According to DFT-r2SCAN, Zr4Sn2CN (space group #164) has a formation energy of -1.05 eV atom⁻¹.
At the DFT-r2SCAN level, NiIr2Zn (space group #12) shows a formation energy of -0.10 eV atom⁻¹.
According to DFT-r2SCAN, Rb2BaZn3F12 (space group #166) has a formation energy of -2.71 eV atom⁻¹.
At the r2SCAN+U level, Rb3Li2PuF9 (space group #164) shows a formation energy of -3.31 eV atom⁻¹.
At the DFT-r2SCAN level, La8IrGa3 (space group #186) shows a formation energy of -0.56 eV atom⁻¹.
According to r2SCAN+U, AgNiPdO4 (space group Imma) has a formation energy of -0.67 eV atom⁻¹.
According to DFT-r2SCAN, Rb2AgCuF8 (space group #71) has a formation energy of -2.03 eV atom⁻¹.
According to DFT-r2SCAN, magnesium aluminium oxide (space group #160) has a formation energy of -3.21 eV atom⁻¹. In experiments on MgAl2O4 (spinel, Fd-3m), the formation enthalpy is -3.425 eV/atom (298 K).